r²SCAN+rVV10 predicts that KAlSb4 in Pnma has an electron effective mass of 0.15 m₀. r2SCAN gives uranyl selenate (UO₂(SeO₄)) in P2₁/c an electron effective mass of 43.00 m₀.